Simulation summary

According to r2SCAN+rVV10, a C atom (bonded to 2 F, and to 2 Al of the surface) of intact adsorbed CF2 on adsorbate-free Al (111) facet (areal coverage of 0.91 per square nanometer) (remark: at best metastable, as a reacted form is lower) has a min. C-F bond distance of 1.38 Å, a maximum bond distance r_max(C–F) of 1.39 Å, a shortest adsorbate–surface C–Al distance of 2.08 Å, a longest C–Al bond length to the surface of 2.10 Å and a Δz above the uppermost heavy atom of the adsorbate-free surface of 1.7 Å. According to r2SCAN+rVV10, a C atom (in C5H4F3O2, which has no bond to the surface; bonded to 3 F and C) of reacted trifluoroacetylacetone (enol) (split into C5H4F3O2 (with no bond to the surface) and H (on N)) on β-Si3N4(0001) termination carrying 6.0 NH2 + 6.0 NH per nm² (areal coverage of 0.67 per square nanometer) (remark: other products may be lower) has a min. C-F bond distance of 1.34 Å, a maximum bond distance r_max(C–F) of 1.36 Å, a r(C-C) of 1.55 Å and a Δz above the uppermost heavy atom of the adsorbate-free surface of 3.1 Å.